{"formula": "SnGe", "sg": "R-3m", "case": "(11-20) surface, 6.5 Å film, hydrogen-capped", "xc": "r2SCAN meta-GGA", "conduction band minimum below the vacuum level [eV]": 3.70}